Calculated properties

Crystal	Symmetry	System	Theory	Remark	Result
Hf2NbTi3C6	C2/m	-	SCAN	doubtful: it includes the strain energy of another functional's geometry	ΔHf -0.97 eV/atom
InBN2	P3m1	-	GW (G0W0 from PBE)	-	computed energy band gap 1.56 eV
zircon gadolinium orthovanadate	-	-1% (110) biaxial strain	GGA-PBE	-	electron effective mass 1.09 m0
vanadium trichloride	R-3	+1% (0001) biaxial strain	LDA	not the ground state	magnetic moment per atom 0.00 μ_B/atom